{"compound": "InGaZnO4 (amorphous)", "system": "Zn atom (bonded to 4 O; 3.75 Å from the defect) at an O vacancy holding one H (charge -1; as H on metal; the missing O was bonded to 2 Ga and 1 Zn; nearest metals Zn at 1.6 Å, Ga at 1.8 Å, Ga at 1.9 Å, Zn at 3.2 Å and In at 3.3 Å)", "method": "LAK on r²SCAN geometries", "remark": "such values missed their lab check; a learned potential made the glass; it may ionize in a larger cell; metals trap two of the electrons, and in HSE06 such forms are almost never as stable as charge +1", "quadrupole coupling C_Q of ⁶⁷Zn [MHz]": 34.8}
{"compound": "amorphous phase of In-Ga-Zn-O with 1:3:6 cation stoichiometry", "system": "Zn atom (bonded to 4 O; 2.09 Å from the defect) at an O vacancy (charge 0; the missing O was bonded to 1 Ga and 3 Zn; nearest metals Zn at 2.1 Å, Zn at 2.1 Å, Zn at 2.5 Å, Ga at 2.6 Å and Ga at 3.1 Å)", "method": "r²SCAN", "remark": "such values missed their lab check; a learned potential made the glass", "quadrupole coupling C_Q of ⁶⁷Zn [MHz]": 40.7, "field-gradient asymmetry η": 0.76}
{"compound": "amorphous In-Zn mixed oxide with a molar In-to-Zn ratio of 1:3", "system": "Zn atom (bonded to 4 O at 1.91 to 2.05 Å), defect-free, quenched sample 1", "method": "r²SCAN with semicore states", "remark": "such values missed their lab check; a learned potential made the glass", "quadrupole coupling C_Q of ⁶⁷Zn [MHz]": 21.8}
{"compound": "amorphous phase of In-Ga-Zn-O with 5:1:6 cation stoichiometry", "system": "Zn atom (bonded to 5 O; 3.92 Å from the defect) at an O vacancy holding one H (charge +1; as H on metal; the missing O was bonded to 1 In, 1 Ga and 2 Zn; nearest metals Ga at 1.8 Å, Zn at 2.0 Å, In at 2.1 Å, Zn at 2.7 Å and Zn at 3.0 Å)", "method": "LAK on r²SCAN geometries", "remark": "such values missed their lab check; a learned potential made the glass", "quadrupole coupling C_Q of ⁶⁷Zn [MHz]": 22.1}
{"compound": "amorphous phase of In-Ga-Zn-O with 2:1:3 cation stoichiometry", "system": "Zn atom (bonded to 5 O at 1.97 to 2.23 Å), defect-free, quenched sample 2", "method": "r²SCAN with semicore states", "remark": "such values missed their lab check; a learned potential made the glass", "quadrupole coupling C_Q of ⁶⁷Zn [MHz]": 15.7}
{"compound": "amorphous In-Ga-Zn oxide (In:Ga:Zn = 1:1:4)", "system": "Zn atom (bonded to 4 O; 3.43 Å from the defect) at an O vacancy holding two H (charge +2; as one H on metal and a hydroxyl; the missing O was bonded to 1 Ga and 2 Zn; nearest metals Ga at 1.8 Å, Zn at 1.9 Å, Zn at 2.9 Å, Ga at 3.3 Å and Zn at 3.4 Å)", "method": "LAK on r²SCAN geometries", "remark": "such values missed their lab check; a learned potential made the glass", "quadrupole coupling C_Q of ⁶⁷Zn [MHz]": -17.2}
{"compound": "amorphous Ga-Zn mixed oxide with a molar Ga-to-Zn ratio of 1:5", "system": "Zn atom (bonded to 4 O at 1.90 to 2.04 Å), defect-free, quenched sample 1", "method": "LAK on r²SCAN geometries", "remark": "such values missed their lab check; a learned potential made the glass", "quadrupole coupling C_Q of ⁶⁷Zn [MHz]": -19.2}
{"compound": "amorphous In-Zn mixed oxide with a molar In-to-Zn ratio of 1:2", "system": "Zn atom (bonded to 4 O; 3.90 Å from the defect) at an O vacancy holding two H (charge 0; as two H on metals; the missing O was bonded to 4 In; nearest metals In at 2.3 Å, In at 2.6 Å, In at 2.6 Å, In at 2.8 Å and Zn at 3.0 Å)", "method": "HSE06 on r²SCAN geometries", "remark": "such values missed their lab check; a learned potential made the glass", "quadrupole coupling C_Q of ⁶⁷Zn [MHz]": 14.7}
{"compound": "amorphous phase of In-Ga-Zn-O with 2:2:1 cation stoichiometry", "system": "Zn atom (bonded to 4 O at 1.97 to 2.04 Å), defect-free, quenched sample 5", "method": "r²SCAN with semicore states", "remark": "such values missed their lab check; a learned potential made the glass", "quadrupole coupling C_Q of ⁶⁷Zn [MHz]": -12.2}
{"compound": "amorphous In-Ga-Zn oxide (In:Ga:Zn = 1:1:2)", "system": "Zn atom (neighbours O at 1.92, 1.97 and 2.04 Å; H at 1.67 Å; nearest metal In at 3.07 Å; 1.67 Å from the defect) at an O vacancy holding one H (charge -1; as H on metal; the missing O was bonded to 3 In and 1 Zn; nearest metals Zn at 1.9 Å, In at 2.2 Å, In at 2.6 Å, In at 3.1 Å and Zn at 3.7 Å)", "method": "HSE06 on r²SCAN geometries", "remark": "such values missed their lab check; a learned potential made the glass; metals trap two of the electrons, and in HSE06 such forms are almost never as stable as charge +1; includes a lasting rearrangement of the glass", "quadrupole coupling C_Q of ⁶⁷Zn [MHz]": -16.4, "field-gradient asymmetry η": 0.20}
{"compound": "amorphous phase of In-Ga-Zn-O with 1:3:2 cation stoichiometry", "system": "Zn atom (with a share of the trapped electrons; neighbours O at 1.97 and 2.02 Å; nearest metal In at 2.72 Å; 1.66 Å from the defect) at an O vacancy (charge 0; the missing O was bonded to 1 In, 1 Ga and 1 Zn; nearest metals Zn at 1.7 Å, In at 2.0 Å, Ga at 2.6 Å, Zn at 3.2 Å and Ga at 3.6 Å)", "method": "HSE06 on r²SCAN geometries", "remark": "such values missed their lab check; a learned potential made the glass", "quadrupole coupling C_Q of ⁶⁷Zn [MHz]": 37.3, "field-gradient asymmetry η": 0.38}
{"compound": "amorphous phase of In-Ga-Zn-O with 2:1:2 cation stoichiometry", "system": "Zn atom (bonded to 4 O; 3.47 Å from the defect) at an O vacancy holding two H (charge +2; as one H on metal and a hydroxyl; the missing O was bonded to 2 In and 2 Zn; nearest metals In at 2.2 Å, In at 2.6 Å, Zn at 2.7 Å, Zn at 3.0 Å and In at 3.8 Å)", "method": "LAK on r²SCAN geometries", "remark": "such values missed their lab check; a learned potential made the glass; the structure isn't a minimum in HSE06; the sign means little, as η is near 1", "quadrupole coupling C_Q of ⁶⁷Zn [MHz]": -27.1}